Calculated properties

r²SCAN+rVV10 with HSE06 band edges predicts that the Si₃Ge (112) (P4̄m2) [diamond structure (110)]/CuInS₂ (110) (I4̄2d) heterointerface (remark: not checked against measurements) has a VBO (Si₃Ge − CuInS₂) of 0.71 eV and a CBO (Si₃Ge − CuInS₂) of 0.35 eV.

r²SCAN+rVV10 with HSE06 band edges gives Pm-3m Mg3NF3(100) on R-3m TlSbTe2(10-14) a VBO (Mg₃NF₃ − TlSbTe₂) of -2.33 eV.

r²SCAN+rVV10 with HSE06 band edges predicts that the Sr₃Ti₂O₇ (001) (I4/mmm)/Ta₂O₅ (110) (C2/c) heterointerface has a VBO (Sr₃Ti₂O₇ − Ta₂O₅) of -0.10 eV and a CBO (Sr₃Ti₂O₇ − Ta₂O₅) of -1.33 eV.

r²SCAN+rVV10 with dielectric-dependent hybrid r²SCAN band edges predicts that the SiGe (110) (F4̄3m)/InGaP₂ (100) (P4̄m2) [zincblende (110)] heterointerface, fit 3 (remark: this method missed its lab check) has a VBO (SiGe − InGaP₂) of 0.63 eV and a CBO (SiGe − InGaP₂) of -0.25 eV.

r²SCAN+rVV10 with HSE06 band edges gives the HfO₂ (101) (P4₂/nmc)/InS (101) (Pnnm) heterointerface a VBO (HfO₂ − InS) of -2.86 eV and a CBO (HfO₂ − InS) of 1.56 eV.

r²SCAN+rVV10 with HSE06 band edges gives the InVO₄ (011) (Cmcm)/RbDyO₂ (0001) (R3̄m) heterointerface (remark: 4f levels left out) a VBO (InVO₄ − RbDyO₂) of -2.69 eV and a CBO (InVO₄ − RbDyO₂) of -3.08 eV.

r²SCAN+rVV10 with dielectric-dependent hybrid r²SCAN band edges gives the ZnS (100) (F4̄3m)/AlP (100) (F4̄3m) heterointerface, fit 2 a VBO (ZnS − AlP) of -0.39 eV.

r²SCAN+rVV10 with HSE06 band edges predicts that the LaCuOSe (100) (P4/nmm)/Cu₂HgSiTe₄ (110) (I4̄2m) heterointerface has a VBO (LaCuOSe − Cu₂HgSiTe₄) of -0.38 eV and a CBO (LaCuOSe − Cu₂HgSiTe₄) of 1.55 eV.

r²SCAN+rVV10 with dielectric-dependent hybrid r²SCAN band edges gives the AlGaAs₂ (112) (P4̄m2) [zincblende (110)]/MgGeAs₂ (110) (I4̄2d) heterointerface (remark: not checked against measurements) a VBO (AlGaAs₂ − MgGeAs₂) of 0.07 eV and a CBO (AlGaAs₂ − MgGeAs₂) of 0.24 eV.

r²SCAN+rVV10 with HSE06 band edges gives P63/mmc MoS2(0001) on Fm-3m CaF2(111) a VBO (MoS₂ − CaF₂) of 3.85 eV and a CBO (MoS₂ − CaF₂) of -4.20 eV.

r²SCAN+rVV10 with HSE06 band edges predicts that P-4m2 InGaAs2(001) [zincblende (100)] on P-4m2 Ga2AsP(100) [zincblende (110)] has a VBO (InGaAs₂ − Ga₂AsP) of -0.04 eV and a CBO (InGaAs₂ − Ga₂AsP) of -1.24 eV.

r²SCAN+rVV10 with HSE06 band edges predicts that the Cu₂O (110) (Pn3̄m)/CaSe (100) (Fm3̄m) heterointerface has a VBO (Cu₂O − CaSe) of 0.27 eV and a CBO (Cu₂O − CaSe) of -0.63 eV.